According to r²SCAN, the (100) NbCuAl surface (I4mm, #107) (t_film = 8.6 Å) has a work function of 3.89 eV.

According to PBEsol, the (110) CuAu₂Te₄ surface (C2/m, #12) (t_film = 7.9 Å) has a work function of 4.91 eV.

According to PBEsol, a (0001)-oriented film of Rh₂Co (thickness ≈ 13 Å, indexed as {111} in the underlying cubic cell, Ru substituted for the outermost Rh) has a work function of 5.36 eV.

At the HSE06 level, the (010) AgCuAu₂Sn₂ surface (Cmme, #67) (t_film = 6.6 Å) (remark: doubtful) shows a work function of 4.39 eV.